rigid-ion Morse (force field) gives SnGe2SiO8 (Immm) a lowest optical phonon frequency at Γ (imaginary shown as negative) of -165.2 1/cm.